monoclinic Bi2AlSe4Br in #12
functional: r2SCAN+D4, averaged at 300 K
mean hole mass: 0.78 mₑ

trigonal SiPCl in #164
functional: r2SCAN+rVV10, averaged at 300 K
mean hole mass: 0.91 mₑ

cubic Li3CuCl4 in #221
functional: r2SCAN+rVV10, averaged at 300 K
mean hole mass: 1.04 mₑ

orthorhombic GaTeCl in #58
functional: r2SCAN+rVV10, averaged at 300 K
mean hole mass: 0.47 mₑ

orthorhombic BaLa2MgO5 in #71
functional: a calculation of effective masses (r2SCAN on HSE06's structure, without spin-orbit coupling)
mean hole mass: 3.26 mₑ
density-of-states mass of the electrons: 0.96 mₑ
electron mass in the lightest direction: 0.58 mₑ
electron mass in the heaviest direction: 1.86 mₑ
electrons' distance to the next band at their edge: 2.05 eV
density-of-states mass of the holes: 5.54 mₑ

hexagonal CaCuAs in #194
functional: a calculation of effective masses (r2SCAN on HSE06's structure, without spin-orbit coupling)
mean hole mass: 0.19 mₑ
density-of-states mass of the electrons: 2.80 mₑ
electron mass in the lightest direction: 0.61 mₑ
electron mass in the heaviest direction: 0.90 mₑ
electrons' distance to the next band at their edge: 0.16 eV
density-of-states mass of the holes: 0.37 mₑ

PbSb2Se2S2 in R-3m
functional: r2SCAN+rVV10, averaged at 300 K
mean hole mass: 0.25 mₑ

geikielite (magnesium titanium trioxide) in #148
functional: a calculation of effective masses (r2SCAN on HSE06's structure, without spin-orbit coupling)
mean hole mass: 3.891 mₑ
density-of-states mass of the electrons: 18.02 mₑ
electron mass in the lightest direction: 3.92 mₑ
electron mass in the heaviest direction: 12.19 mₑ
electrons' distance to the next band at their edge: 0.27 eV
density-of-states mass of the holes: 14.418 mₑ

monoclinic AsTeCl in #12
functional: r2SCAN+rVV10, averaged at 300 K
mean hole mass: 0.52 mₑ

monoclinic LiAl7Si2N10 in #4
functional: r2SCAN, averaged at 300 K
mean hole mass: 3.06 mₑ

monoclinic rubidium dichloroiodate in #14
functional: r2SCAN+rVV10, averaged at 300 K
mean hole mass: 2.38 mₑ

Mg2BiI in R-3m
functional: r2SCAN, averaged at 300 K
mean hole mass: 0.74 mₑ